MoCr7 (I4/mmm) | HSE06 | lowest zone-center optical phonon frequency (negative if imaginary): 49.05 1/cm
Pt5Pd (Cmmm), +1.5% shear strain between [001] and [100] | r²SCAN | lowest zone-center optical phonon frequency (negative if imaginary): 100.3 1/cm